Calculations on double perovskite BiCuCs₂Cl₆ (at a pressure of 2 GPa) with optB88-vdW yield a hole mass (harmonic mean over directions) of 0.432 m_e. With optB88-vdW, we obtain for ordered BaZr₀.₅Ti₀.₅O₃ (space group P4/mmm) (remark: doubtful) a hole mass (harmonic mean over directions) of 1.293 m_e. Calculations on Mg2Zn2S3Se (space group P3m1) with r2SCAN yield a hole mass (harmonic mean over directions) of 0.466 m_e, a shear modulus (Hill average) of 25.62 GPa, a Young's modulus (Hill average) of 67.93 GPa, an elastic constant C11 of 102.4 GPa and an elastic constant C12 of 51.34 GPa. With PBEsol, we obtain for La3AlO6 (space group P3m1) (remark: doubtful) a hole mass (harmonic mean over directions) of 5.657 m_e.